* Fe5Pb (P4/mmm), no spin: PBEsol density of states within about 0.4 eV of the Fermi energy 2.211 states/eV per atom
* Ta5V3N8 (Amm2): r2SCAN density of states within about 0.4 eV of the Fermi energy 0.229 states/eV per atom, G_H 226.3 GPa, E_Hill 558.1 GPa, ν (Hill average) 0.233, speed of sound (longitudinal, polycrystalline) 7.278 km/s, transverse wave speed c_T in a polycrystalline solid 4.293 km/s
* Al3In2Sc2Sb7 (No. 8): PBEsol density of states within about 0.4 eV of the Fermi energy 0.471 states/eV per atom
* Co2V3 (No. 15): PBEsol density of states within about 0.4 eV of the Fermi energy 1.297 states/eV per atom
* MoV2CrN4 (No. 156), P3m1 ordering, 4% unlike pairs: TPSS density of states within about 0.4 eV of the Fermi energy 0.441 states/eV per atom
* CoFeTiSi (No. 131): PBEsol density of states within about 0.4 eV of the Fermi energy 0.743 states/eV per atom, energy relative to the ordered F-43m structure 95.68 meV per atom
* Sn2As2Te5 (P3m1), P3m1 order with 21% unlike pairs: rev-vdW-DF2 density of states within about 0.4 eV of the Fermi energy 0.212 states/eV per atom, energy difference ΔE with respect to the P-3m1 arrangement having 29% dissimilar-atom pairs 2.999 meV per atom
* Ge10SiC (No. 8), 4 GPa: LDA density of states within about 0.4 eV of the Fermi energy 0.089 states/eV per atom
* CoFe14Mn (No. 65), uniaxially strained by -1% along [100]: PBEsol density of states within about 0.4 eV of the Fermi energy 0.990 states/eV per atom, spin polarisation of the electronic states near the Fermi level 31.08 %, largest local magnetic moment (spin contribution) 2.286 μ_B, strain energy per atom 0.766 meV per atom, applied uniaxial stress (σ > 0 for tension) -2.127 GPa
* Pt4Zr2HfGe4 (No. 71): HSE06 density of states within about 0.4 eV of the Fermi energy 0.222 states/eV per atom
* Mo3ZrS6Te2 (No. 156): HSE12s density of states within about 0.4 eV of the Fermi energy 0.148 states/eV per atom
* Zr5Ge3 (No. 193): SCAN density of states within about 0.4 eV of the Fermi energy 0.496 states/eV per atom
* InCoCa (No. 62), cell parameters taken from CaRhIn: r²SCAN+rVV10 density of states within about 0.4 eV of the Fermi energy 0.577 states/eV per atom, spin polarisation of the electronic states near the Fermi level -19.87 %, largest local magnetic moment (spin contribution) 1.823 μ_B
* Sc4ZrS (C2/c), at 0.5 GPa: r2SCAN density of states within about 0.4 eV of the Fermi energy 0.953 states/eV per atom
* Pt3Ir2CuAl6 (Cmmm), on the lattice of Pt3Ni2CuAl6: LDA density of states within about 0.4 eV of the Fermi energy 0.307 states/eV per atom
* BiPd4InSb2 (No. 8), chemically ordered, Cm: HSE06 density of states within about 0.4 eV of the Fermi energy 0.349 states/eV per atom
* Ta5Si2C7 (No. 160): r²SCAN+rVV10 density of states within about 0.4 eV of the Fermi energy 0.568 states/eV per atom
* PtNiTe10 (No. 12), under biaxial strain of +2% in the (001) plane: HISS density of states within about 0.4 eV of the Fermi energy 0.294 states/eV per atom
* Cu10Ni5Ti (No. 65): r2SCAN density of states within about 0.4 eV of the Fermi energy 0.662 states/eV per atom
* L12 ScGa3 (Pm-3m): HSE06 density of states within about 0.4 eV of the Fermi energy 0.337 states/eV per atom
* Ga7AlP4Bi4 (No. 160): PBEsol density of states within about 0.4 eV of the Fermi energy 0.168 states/eV per atom
* As2WTe3 (No. 164), cell parameters taken from As2SbTe3: r²SCAN+rVV10 density of states within about 0.4 eV of the Fermi energy 0.621 states/eV per atom
* Ta4V2FeRu (P4/mmm): PBEsol density of states within about 0.4 eV of the Fermi energy 0.714 states/eV per atom, spin polarisation of the electronic states near the Fermi level 5.11 %, largest local magnetic moment (spin contribution) 0.573 μ_B
* TiZr2HfN4 (No. 47): r²SCAN+SOC density of states within about 0.4 eV of the Fermi energy 0.349 states/eV per atom
* MoZrSi (No. 62), under biaxial strain of -2% in the (100) plane: r2SCAN density of states within about 0.4 eV of the Fermi energy 0.423 states/eV per atom, strain energy per atom 14.59 meV per atom, average in-plane normal stress (+ tensile, − compressive) -7.025 GPa
* Al3Co2Mn (No. 139): r2SCAN (remark: doubtful) density of states within about 0.4 eV of the Fermi energy 0.437 states/eV per atom, spin polarisation of the electronic states near the Fermi level -30.79 %, largest local magnetic moment (spin contribution) 2.839 μ_B
* In12NiCo3 (No. 38), 1.5 GPa: r2SCAN density of states within about 0.4 eV of the Fermi energy 0.417 states/eV per atom
* IrCoNi2Al4 (Fmmm): r2SCAN density of states within about 0.4 eV of the Fermi energy 0.471 states/eV per atom, energy relative to the ordered Pmm2 structure 3.629 meV per atom
* Ti8C2N3 (No. 12): PBEsol density of states within about 0.4 eV of the Fermi energy 0.503 states/eV per atom
* PtNi2IrSc2 (No. 1): BEEF-vdW density of states within about 0.4 eV of the Fermi energy 0.873 states/eV per atom
* WNbC2 (No. 25): BEEF-vdW density of states within about 0.4 eV of the Fermi energy 0.529 states/eV per atom
* ScZrP2 (R-3m): BLYP density of states within about 0.4 eV of the Fermi energy 0.379 states/eV per atom